Calculated properties

Q: What does NEVPT2 give for ilmenite-type MgO3Ti?
A: The Ni(II) ³T2 crystal-field band energy is 1.00 eV, the position of the ³A_2(³F) → ³T_1(³F) band of Ni²⁺ is 1.69 eV and the E(³T_1(P)) of Ni²⁺ is 3.30 eV.